[HSE06 with spin-orbit coupling, on the junction's k-mesh] GeInSe [R-3m, #166]: computed junction material's electronic gap including spin–orbit effects = 0.76 eV
[HSE06 with spin-orbit coupling, on the junction's k-mesh] orthorhombic CsCu5S3: computed junction material's electronic gap including spin–orbit effects = 1.23 eV
[HSE06's form (at 20% exact exchange) with spin-orbit coupling, on the junction's k-mesh] Rb5CuO2S [P4/mmm], plane: (1 0 0), donors: 25, acceptors: 25, bias: 0.3, share: 20, permittivity: 23.9: computed junction material's electronic gap including spin–orbit effects = 2.05 eV
[HSE06 with spin-orbit coupling, on the junction's k-mesh] AgGeInSe4 [I-4, #82]: computed junction material's electronic gap including spin–orbit effects = 1.76 eV